First-principles data

Formula; Symmetry; Method; Compression modulus [GPa]
strontium tin nitride Sr9Sn3N2; P-3m1, trigonal; DFT-r2SCAN; 34
zirconium palladium aluminum germanide Zr3PdAl3Ge2; P-62m, hexagonal; DFT-r2SCAN; 131
C8H8CdN6S2; P21/c; r2SCAN+rVV10; 16
CaMn2SbO4; C2/c, monoclinic; r2SCAN+U; 116
magnesium niobium iridium antimonide MgNb2Ir3Sb3; Cc, monoclinic; DFT-r2SCAN; 163
titanium antimonide Ti3Sb; Cmcm, orthorhombic; DFT-r2SCAN; 119
intermetallic BaAuAl3; Cmcm, orthorhombic; DFT-r2SCAN; 65
intermetallic WCoIr2; Cmcm, orthorhombic; DFT-r2SCAN; 318
vanadium chromium aluminum boride VCr2AlB4; Pmmm, orthorhombic; DFT-r2SCAN; 208
C12H32N2O20P4Sn6; P-1; r2SCAN+rVV10; 25
intermetallic V6Ga2Al; P-1, triclinic; DFT-r2SCAN; 169
Ni2Rh7Ir2; P-1; DFT-r2SCAN; 276